Task: estimate the r2SCAN meta-GGA result for an ordered substitutional alloy with Si occupying 1/8 of the As sites in As1 Ga1 [#216] (neutral Ga8As7Si cell of symmetry F-43m, in shear on (111) along [11-2], other stresses relaxed).
Answer: d(Ga–As) of the most stretched bond at shear strain γ = 38.5% 2.591 angstrom and d(Ga–As) of the most stretched bond at shear strain γ = 42% 2.613 angstrom